Computed values

At the a collision-limit estimate on ωB97M-V//PBE0-D3(BJ) level, the gas-phase reaction Mg(OH)2 → Mg(OH) + OH (remark: not checked against measurements) shows an upper-bound log10 k(p→∞) at 200 °C, with k in s⁻¹ of -33.3, an upper-bound log10 k(p→∞) at 300 °C, with k in s⁻¹ of -24.5 and an upper-bound log10 k(p→∞) at 400 °C, with k in s⁻¹ of -18.4.